PBEsol on HSE06 geometries gives nickel at a substitutional site in diamond (C) (charge +1, spin 1/2, about C2v symmetry, nucleus: C with 4 C at 1.51 to 1.55 Å, 2.62 Å from the atom with the most spin, mean of 4 alike) a carbon-13 contact hyperfine coupling of 5.11 MHz, a ¹³C anisotropic hyperfine parameter b (A∥ = a + 2b) of 1.40 MHz and a net unpaired spin inside the atomic Voronoi polyhedron of 0.010 electrons.
PBEsol on HSE06 geometries gives Al on Si's site next to interstitial F in 4H-SiC in P63mc (4H polytype, charge -1, spin 1/2, on the hexagonal site of Si, about C1 symmetry, nucleus: C with 4 Si at 1.87 to 1.89 Å, 2.81 Å from the atom with the most spin) (remark: this charge is never the stable one) a carbon-13 contact hyperfine coupling of 19.7 MHz, a ¹³C anisotropic hyperfine parameter b (A∥ = a + 2b) of 6.59 MHz and a net unpaired spin inside the atomic Voronoi polyhedron of 0.063 electrons.